{"formula": "6-atom In nanocluster on the Si(100)-(2×1) surface whose dimer atoms are each terminated by one H", "case": "lowest-energy structure found, unreacted with the surface", "xc": "HSE06+D3(BJ)//r2SCAN+rVV10", "remark": "the same calculation in r2SCAN+rVV10 missed its lab check; a larger cell may hold a lower, longer shape; rests on an intact structure that is metastable against reacting with the surface; the program warned about an electronic state", "binding energy per atom against isolated adatoms (positive if bound) [eV]": 0.49}
{"formula": "adsorbed titanium cluster of 4 atoms on clean TiN(100)", "case": "lowest-energy structure found, unreacted with the surface", "xc": "r2SCAN+rVV10", "remark": "this method missed its lab check", "binding energy per atom against isolated adatoms (positive if bound) [eV]": 1.24, "energy to detach one atom as an isolated adatom [eV]": 2.32, "energy per atom relative to the bulk metal [eV]": 0.93, "binding energy per atom against free atoms (positive if bound) [eV]": 3.95, "energy to split into adsorbed clusters of 2 and 2 atoms [eV]": 2.31}
{"formula": "Ti_4 on the (101) face of α-cristobalite SiO2, single silanol number 4.9 OH/nm²", "case": "lowest-energy structure found, unreacted with the surface", "xc": "rev-vdW-DF2", "remark": "the same calculation in r2SCAN+rVV10 missed its lab check; may include a change of the surface itself; rests on an intact structure that is metastable against reacting with the surface", "binding energy per atom against isolated adatoms (positive if bound) [eV]": 1.90, "energy to detach one atom as an isolated adatom [eV]": 2.76, "energy per atom relative to the bulk metal [eV]": 2.25, "binding energy per atom against free atoms (positive if bound) [eV]": 3.13, "energy to split into adsorbed clusters of 2 and 2 atoms [eV]": 1.18}